rVV10 gives PtPdSe₄O₁₀ (No. 2) (uniaxially strained by +0.8% along [001]) an E_strain of 0.076 meV/atom and a σ (uniaxial, tension positive) of 0.228 GPa.
PET-OMat-S (machine-learned potential) gives NbLiO₃ (No. 12) (uniaxially strained by +1.6% along [010], zero transverse strain) an E_strain of 1.788 meV/atom and a σ (uniaxial, tension positive) of 2.777 GPa.